| Compound | Symmetry | Method | Result |
|---|---|---|---|
| Sr23O22(O2)2 | P4/mmm | DFT-r2SCAN | surface energy weighted by Wulff facet area fractions 0.33 J m⁻²; largest {hkl} Wulff area fraction 62 %; equilibrium morphology flatness 3.26; elongation of the equilibrium crystal habit 1; sphericity (Wulff construction) 0.68; formation energy of a 5-nanometer particle -2.710 eV atom⁻¹ |
| KTaW8Se6S12 | P6_3/mmc | r2SCAN+rVV10 | surface energy weighted by Wulff facet area fractions 0.36 J m⁻²; largest {hkl} Wulff area fraction 69 %; equilibrium morphology flatness 7.19; elongation of the equilibrium crystal habit 1; formation energy of a 5-nanometer particle -0.768 eV atom⁻¹ |
| BaTi3Sb4 | Fmmm | r2SCAN+rVV10 | surface energy weighted by Wulff facet area fractions 0.64 J m⁻²; largest {hkl} Wulff area fraction 62 %; equilibrium morphology flatness 2.94; elongation of the equilibrium crystal habit 1.06; sphericity (Wulff construction) 0.74; formation energy of a 5-nanometer particle -0.628 eV atom⁻¹ |
| ThSiSe | P2_1/m | DFT-r2SCAN | surface energy weighted by Wulff facet area fractions 0.66 J m⁻²; largest {hkl} Wulff area fraction 53 %; equilibrium morphology flatness 2.4; elongation of the equilibrium crystal habit 1.01; sphericity (Wulff construction) 0.80; formation energy of a 5-nanometer particle -1.202 eV atom⁻¹ |